La2FeInO6 (P21/c, no. 14) by r2SCAN+U -> average spin moment per Fe atom including induced moments 5 μB
Tl3CdMn2F9 (P-3m1, no. 164) by r2SCAN+U -> average spin moment per Mn atom including induced moments 5 μB